Computed values

| formula | symmetry | method | mean electron mass [electron masses] |
|---|---|---|---|
| UNb3O10 | Fddd | r²SCAN+U | 1.20 |
| MgTa2O6 | Pmn21 | r²SCAN | 0.89 |
| Y6NiSi2S14 | P3 | r²SCAN | 6.80 |
| BrCaSeTl | R3m, No. 160 | r²SCAN+rVV10 | 1.20 |
| Zr3Ru4Sn | R-3m | r²SCAN | 0.39 |
| Br3PSr3 | I4_132, No. 214 | r²SCAN+rVV10 | 0.63 |
| InO12Pu3Tl2 | C2, No. 5 | r²SCAN | 2.90 |
| O9S2Zn3 | Cmcm, No. 63 | r²SCAN | 0.46 |
| Ca4GaSb | Pnma, No. 62 | r²SCAN | 0.28 |
| Ba2MnO22Sr6Ti7 | Cmm2, No. 35 | r²SCAN+U | 0.78 |
| CsMgMoF6 | Imma | r²SCAN+U | 1.60 |
| I4NaU | C2/m, No. 12 | r²SCAN+rVV10 | 0.92 |
| Y3Ga5ZrO14 | P321 | r²SCAN | 0.44 |
| Mg30AlVO32 | P4/mmm | r²SCAN+U | 0.83 |
| AgNO5Te | Pbcn, No. 60 | r²SCAN | 1.50 |
| ordered In0.75Ga0.25N | Cm, No. 8 | r²SCAN | 0.06 |
| C7H8BrNO | P-1 | r²SCAN+rVV10 | 3.40 |
| O6PbRh2Tl2 | C2/m, No. 12 | r²SCAN | 0.56 |
| CH8N3O4PS | C2/c, No. 15 | r²SCAN+rVV10 | 1.70 |
| Au2CaS4Sn | I222, No. 23 | r²SCAN+rVV10 | 0.45 |
| Cu2MoSe4 | I-42m, No. 121 | r²SCAN+rVV10 | 1.60 |
| BaCs2F6Zn | Fm-3m, No. 225 | r²SCAN | 0.45 |
| ClO3Tl | R3m, No. 160 | r²SCAN | 0.67 |
| AgBiCs2F6 | Fm-3m, No. 225 | r²SCAN | 0.78 |
| AuCl4Cs | C2/c, No. 15 | r²SCAN+rVV10 | 2.50 |
| CaO24Sr7Ti8 | Pm-3m, No. 221 | r²SCAN | 0.69 |
| Br3CsGa | P2_1/c, No. 14 | r²SCAN+rVV10 | 1.70 |
| CuKMgS2 | P2/c, No. 13 | r²SCAN | 0.69 |
| Cl5CuRb2Sr | Cmc2_1, No. 36 | r²SCAN+rVV10 | 0.45 |
| Br3INp | Pmma, No. 51 | r²SCAN+rVV10 | 15.00 |
| AtCa2NaO6 | P2_1/c, No. 14 | r²SCAN | 0.98 |
| Fr2S4U | I4/mmm, No. 139 | r²SCAN+rVV10 | 2.40 |